Computed values

| Formula | Space group | Method | Energy of formation [eV/atom] |
|---|---|---|---|
| Sn2C3 | R3m | rev-vdW-DF2 | 1.18 |
| W2CoCu | P4/mmm, #123 | DFT (r2SCAN) | 0.52 |
| Ta3Al3C5 | P6_3/mmc, #194 | PET-OMat-S (machine-learned potential) | -0.33 |
| Sn2Pb3CGe4 | R3m, #160 | DFT-PBEsol | 0.49 |